1. reaction Rh(acac)(cod)* → Rh(acac)* + cod* on Rh(111) precovered with 2.5 CH3 per nm², 1.57 nm² cell, acac: acetylacetonate, cod: 1,5-cyclooctadiene: rev-vdW-DF2 (remark: this method missed its lab check on clean surfaces' barriers; the search may have missed a lower arrangement of the layer; DFT didn't follow the whole path) TS energy vs. gas-phase reactant -0.92 eV
2. a-InGaZnO<sub>4</sub> cooled at a rate of 270 × 10¹² K/s, O atom (neighbours Zn at 1.96 Å (which has 4 O), Zn at 1.97 Å (3 O), Ga at 2.11 Å (5 O), In at 2.19 Å (6 O); 3.38 Å from the defect) at an O vacancy holding one H (charge -1; as H on metal; the missing O was bonded to 1 In, 1 Ga and 2 Zn; nearest metals Ga at 1.9 Å, Zn at 2.1 Å, In at 2.3 Å, Ga at 2.4 Å and Zn at 2.5 Å): LAK on r2SCAN geometries (remark: such values missed their lab check; a learned potential made the glass; metals trap two of the electrons, and in HSE06 such forms are almost never as stable as charge +1) C_Q(¹⁷O) 2.09 MHz, asymmetry η<sub>Q</sub> of the quadrupole coupling tensor 0.46
3. hydrogen interstitial close to the amorphous Al<sub>2</sub>O<sub>3</sub>/amorphous In<sub>3</sub>GaZn<sub>2</sub>O<sub>8</sub> interface, d = 0.5 Å from interface 1 into a-In<sub>3</sub>GaZn<sub>2</sub>O<sub>8</sub>, bonding: 1 O (q = +1), 1 In + 1 Zn (q = -1): HSE06 (remark: one site in one model; its depth differs with its charge; this method missed its lab check) effective correlation energy U (negative for negative-U behavior), charge state 0 -3.68 eV
4. clean (110) surface of molybdenum, reaction Hf(NMe2)4 → C8H23HfN4* + H* (by C-H scission; Hf(NMe2)4 = tetrakis(dimethylamido)hafnium) at a full inhibitor layer of pyridine (bound by pyridine → C5H4N* + ½ H2; 4.6 per nm²), less one molecule per cell,, slab cell with a surface area of 1.54 nm²: r2SCAN+rVV10 q<sub>Bader</sub> of the reacting Mo atom at the transition state 0.35 e, q<sub>Bader</sub> of the reacting C atom at the transition state 0.58 e, q<sub>Bader</sub> of the reacting H atom at the transition state -0.28 e